- InGa3Al2N6 (space group Cm): PW91 calculated minimum direct band gap 1.830 eV